Computed values

compound  case  theory  remark  transition-state Bader charge of the reacting Ru atom [e]  transition-state Bader charge of the reacting C atom [e]  transition-state Bader charge of the reacting H atom [e]
bare ruthenium(0001)  reaction HfCp(NMe2)3 → C11H22HfN3* + H* (by C-H scission; HfCp(NMe2)3 = (cyclopentadienyl)tris(dimethylamido)hafnium) at a full inhibitor layer of ethanethiol (bound by EtSH → C2H5S* + ½ H2; 6.3 per nm²), A = 1.57 nm² per cell  r2SCAN+rVV10  an unconfirmed saddle  0.11  0.43  -0.11